Calculated properties

According to ωB97M-V//r2SCAN+rVV10 with a CCSD(T) cluster correction, the ligand transfer F* + HBr → Br* + HF, which hands Br to a top Si atom (originally bonded to 3 O and 1 F) on alpha-cristobalite SiO2 (101) surface bearing 4.9 F per square nanometre (lateral cell area of 1.63 nm²) (remark: r2SCAN+rVV10 missed its lab check on barriers) has an intrinsic barrier from the adsorbed state of 2.12 eV, an apparent activation barrier relative to the separated reactants of 1.90 eV, a reverse barrier from the adsorbed products of 1.47 eV and a maximum energy climb along the path through desorption, from any state to a later one of 2.12 eV.